Calculated properties

We ran PBEsol ΔSCF on r2SCAN+rVV10 geometries on a C atom (in C6H16HfN2; bonded to 3 H and N; C-N 1.44 Å) of reacted Hf(NEtMe)4 (split into C6H16HfN2 (on O and Si) and 2 × C3H8N (on Si)) on amorphous SiO2 after drying, with 1.4 free OH/nm² and exposed, strained Si centers (θ = 0.69 nm⁻²) (remark: not checked against measurements; one small patch, and a learned potential made the glass; the surface is metastable, as it has a lower form; other products may be lower) and found that its carbon 1s core-level shift (CLS) from the C site with 3 H and one N as nearest neighbours in an isolated Hf(NEtMe)4 molecule is 0.54 eV.